Calculated properties

At the r2SCAN-D4//ωB97X-D3(BJ) level, the gas-phase electron-impact dissociative ionization IrH(CO)2 + e⁻ → CO⁺ + IrH(CO) + 2e⁻ (remark: not checked against measurements) shows a thermochemical onset at 0 K of 16.20 eV.
At the DFT (r2SCAN) level, Si on the La site complexed with a missing O atom (Si_La–v_O) in A-lanthanum oxide (ground-state configuration in each charge state) (remark: the supercell may bias an open shell's anisotropy; not checked against measurements) shows a biaxial strain coefficient of the formation energy ((001) plane, tensile strain positive) in charge state +2, Fermi energy at the valence-band maximum of 276 meV/%, a rate of change of the formation energy with uniaxial-stress tensile strain along [100], q = +2, Fermi energy at the valence band edge, lowest value over orientations of 4 meV/% and a formation energy change per unit tensile strain under [100] uniaxial stress, highest value over orientations, q = +2, EF at the valence band maximum of 77 meV/%.
At the optB88-vdW on rev-vdW-DF2 geometries level, an ordered monolayer of the alkyne C6H10 (R-C≡CH → RCC* + ½ H2, R = butyl) on bare Cu(100) (remark: not checked against measurements; a small difference, which magnifies errors) shows an energy change per molecule added on taking the packing density from 3.94 to 4.51 per nm² (negative if energy is released) of -1.2 eV and an energy change per molecule added on taking the packing density from 4.51 to 5.26 per nm² (negative if energy is released) of -1.1 eV.
According to hybrid DFT (HSE06), oxygen vacancy (V_O) in a-In2O3 (N = 180 atoms, sample 7, EF − E_CBM = 0, with respect to ½O2) (remark: a learned potential made the glass; not checked against measurements; corrected for the glass's own relaxation) has a formation energy of the most stable site plus percolation barrier for migration, charge +2 of 2.64 eV.
According to LAK on r2SCAN geometries, a Ga atom (neighbours O at 1.81, 1.88, 1.88 and 1.91 Å; nearest metal Ga at 3.08 Å; 4.9 Å from the defect) at an O vacancy (charge +1; the missing O was bonded to 3 Ga; nearest metals Ga at 1.7 Å, Ga at 1.9 Å, Ga at 2.6 Å, Zn at 3.4 Å and Ga at 3.4 Å) in a-In–Ga–Zn–O with cation ratio In:Ga:Zn = 1:4:1 (remark: a learned potential made the glass; this form is never the stable one in HSE06) has a s-orbital spin population in the atom's PAW sphere of 0.001 electrons, an atomic p spin population (PAW sphere) of 0.001 electrons and an on-site d spin population (PAW sphere) of 0.001 electrons.
According to unimolecular rate theory on ωB97M-V//PBE0-D3(BJ), gaseous Ni(dmap)2 (10 Pa in 100 Pa of N2, dmap: 1-dimethylamino-2-propoxide) (remark: this method missed its lab check on main-group rates; faster routes may be missing; the fastest channel needs a change of spin, so may be far slower; spin-contaminated; a ground state's spin is unsure) has a log10(k_tot/s⁻¹) for one-step unimolecular decomposition at 100 °C of -9.7, a log10(k_tot/s⁻¹) for one-step unimolecular decomposition at 200 °C of -4.7, a log10(k_tot/s⁻¹) for one-step unimolecular decomposition at 300 °C of -1.4, a log10(k_tot/s⁻¹) for one-step unimolecular decomposition at 400 °C of 0.9 and a temperature at which the total single-step unimolecular decomposition rate constant reaches 0.01 s⁻¹ of 280 °C.
At the optB88-vdW//rev-vdW-DF2 level, the C2H5* → CH3* + CH2* reaction on aluminum-terminated γ-TiAl(110) (remark: the same calculation in rev-vdW-DF2 missed its lab check) shows an activation barrier relative to the adsorbed reactant of 1.25 eV.
At the r2SCAN on r2SCAN+rVV10 geometries level, one Kr atom in amorphous Si40C44H60 (SiC:H, [H] = 42 at.%) (lowest-energy site in one cell, centered 2.44 Å from the nearest atom of the pristine glass, shortest contact Kr–H 2.59 Å) (remark: not checked against measurements; the glass is a bond-switching model) shows an E(host + dissolved gas) − E(host) − E(free gas) of 0.20 eV.